Computed values

| Formula | Space group | System | Functional | Remark | Result |
|---|---|---|---|---|---|
| 2H-WSe2 | P63/mmc | Mo on W's site next to interstitial H, 2H polytype, at the measured lattice, charge +1, atom: W with 1 H at 1.91 Å and 6 Se at 2.52 to 2.55 Å, 1.9 Å from the defect | PBEsol ΔSCF on r2SCAN geometries | such values missed their lab check, which had only other elements | core-level W 4f binding-energy shift (relative to the perfect crystal) 0.68 eV |
| W(001)/Hf0.5Zr0.5O2/W(001) heterostructure with Hf0.5Zr0.5O2 in the orthorhombic phase | - | W atom (bonded to 1 H at 1.85 Å and 10 W at 2.74 to 3.23 Å; bonded to the added H; 3.1 Å into the electrode from the electrode's outer plane that the polarization points away from) at interstitial H (3.0 Å into the electrode from the electrode's outer plane that the polarization points towards) in a stack | r2SCAN ΔSCF | atoms' shifts narrowly missed their lab check; one small model of the interface | core-level W 4f binding-energy shift (relative to the same atom without the defect) 0.13 eV |
| monoclinic HfO2(010) between W(110) electrodes | - | W atom (bonded to 1 O at 2.17 Å and 10 W at 2.71 to 3.22 Å; bonded to the added O; 2.2 Å into the electrode from the electrode's outer plane) at interstitial O (2.5 Å into the electrode from the electrode's outer plane) in a stack | PBEsol ΔSCF on r2SCAN geometries | atoms' shifts narrowly missed their lab check; one small model of the interface | core-level W 4f binding-energy shift (relative to the same atom without the defect) 0.30 eV; initial-state part of the W 4f shift (relative to the same atom without the defect) 0.39 eV; final-state (screening) part of the W 4f shift (relative to the same atom without the defect) -0.09 eV |
| 2H-WS2 | P6_3/mmc, No. 194 | vacancy on the sulfur sublattice complexed with substitutional tantalum on the tungsten site (VS–TaW), 2H polytype, at the measured lattice, charge -1, atom: W with 5 S at 2.38 to 2.40 Å and 1 Ta at 3.04 Å, 2.4 Å from the defect | PBEsol ΔSCF on r2SCAN geometries | such values missed their lab check, which had only other elements | core-level W 4f binding-energy shift (relative to the perfect crystal) -0.66 eV |